DFT results

PbGe2SSe2 (No. 44), under 4 GPa | LDA (remark: doubtful: the k-points may have missed a band edge, or a crossing of bands) | theoretical bandgap: 0.36 eV
HfGaIr2 (No. 225) | r2SCAN | DOS within ~0.2 eV of E_F: 0.991 states/eV per atom | average Fermi velocity: 2.736 10⁵ m/s